Simulation summary

crystal & symmetry & case & theory & remark & ⁷⁵As isotropic hyperfine coupling constant a_iso [MHz] & axial hyperfine interaction parameter b for ⁷⁵As (where A∥ = a + 2b) [MHz] \\
\hline
zinc-blende GaAs & F-43m & Cr on Ga's site, charge 0, spin 3/2, about C3v symmetry, nucleus: As with 4 Ga at 2.45 Å, 6.14 Å from the atom with the most spin, mean of 3 alike & r2SCAN on HSE06 geometries & the isotropic part lacks core polarization; in a test radical the isotropic part was over 25% off the all-electron value & 9.24 & 0.37 \\